{"compound": "diffusion of the interstitial B along the coincidence interface of Al3Sc(111) with O-terminated α-quartz SiO2(0001)", "system": "3:4 supercell match, relative rotation 30°, with the strain (1.7% and 1.7%) applied to SiO₂", "method": "RPBE", "remark": "the same calculation in r2SCAN missed its lab check; an idealized interface; some host atoms leave their sites in the lowest form; may depend on the cell's width; depends on the coverage, as the displaced atoms near their own image; a lower structure may exist", "migration barrier (along [10-1]) [eV]": 1.65, "migration barrier (along [-12-1]) [eV]": 1.65, "migration barrier in the easiest direction minus the bulk's [eV]": 0.08, "migration barrier in the easiest direction minus the bulk's, plus the segregation energy [eV]": -1.71}